Simulation summary

Crystal; System; Method; Remark; b(⁹¹Zr) (axial hf coupling, A∥ = a + 2b) [MHz]
baddeleyite (zirconia); Hf–Si defect pair (HfZr–SiZr), charge -1, spin 1/2, about C1 symmetry, nucleus: Zr with 7 O at 2.03 to 2.31 Å, 2.93 Å from the atom with the most spin; HSE; the isotropic part lacks core polarization; -0.63